{"formula": "3C-SiC", "case": "phosphorus in an interstitial position (P(i)), defects of charge +1 at 1 × 10²⁰ cm⁻³, no scattering by free electrons or holes", "xc": "PBEsol (partly with r2SCAN force constants) + T-matrix and Boltzmann transport", "remark": "the same calculation in r2SCAN missed its lab check on dopants that give free carriers; the defect's scattering is probably a little low; may not be converged in the phonon mesh; from a small supercell, whose images affect the defect strongly", "κ_L at 200 K [W/mK]": 246, "κ_L at 400 K [W/mK]": 136, "κ_L at 600 K [W/mK]": 98.6}